Simulation summary

| compound | case | functional | remark | result |
|---|---|---|---|---|
| TiN(111), with a full layer of NH in the places of the next N | Zr atom (in C6H18N3Zr; bonded to 3 N, and to 3 N of the surface) of the adsorbed product of the step N-H* + Zr(NMe2)4 → N-Zr(NMe2)3* + HNMe2, coverage 1.08 per nm² | r²SCAN+rVV10 | an idealized termination; the product may have lower forms | smallest bond length d(Zr–N) 2.12 Å; longest Zr-N bond distance 2.13 Å; shortest adsorbate–surface Zr–N distance 2.21 Å; d_max(Zr–N) to the surface 2.49 Å; vertical distance above the highest heavy atom of the adsorbate-free surface 1.7 Å |
| a-HfO2 (6.7 OH/nm²) | Zr atom (in C9H17N2Zr; bonded to 2 N and 5 C, and to 2 O of the surface) of the adsorbed product of the step O-H* + ZrCp(NMe2)3 → O-Zr(C5H5)(NMe2)2* + HNMe2, coverage 0.84 × 10¹⁴ cm⁻² | r²SCAN+rVV10 | one small patch, and a learned potential made the glass; the product may have lower forms | smallest bond length d(Zr–N) 2.10 Å; longest Zr-N bond distance 2.27 Å; smallest bond length d(Zr–C) 2.62 Å; longest Zr-C bond distance 2.63 Å; shortest adsorbate–surface Zr–O distance 1.90 Å; d_max(Zr–O) to the surface 2.43 Å |
| (2×1)-reconstructed Si0.5Ge0.5(100) with each dimer atom capped by a single H | Zr atom (in C9H17N2Zr; bonded to 2 N and 5 C, and to Si of the surface) of the adsorbed product of the step Si-H* + ZrCp(NMe2)3 → Si-Zr(C5H5)(NMe2)2* + HNMe2, coverage 0.82 × 10¹⁴ cm⁻² | r²SCAN+rVV10 | one random arrangement of the alloy; the product may have lower forms | smallest bond length d(Zr–N) 2.01 Å; longest Zr-N bond distance 2.04 Å; smallest bond length d(Zr–C) 2.50 Å; longest Zr-C bond distance 2.57 Å; Zr–Si bond length to the surface 2.85 Å; vertical distance above the highest heavy atom of the adsorbate-free surface 2.9 Å |